Simulation summary

[GGA-PBEsol] potassium silver gold telluride K2AgAuTe2 (space group #12) (remark: without LO-TO splitting): highest phonon wavenumber at q = 0 (without LO–TO splitting) = 209 cm-1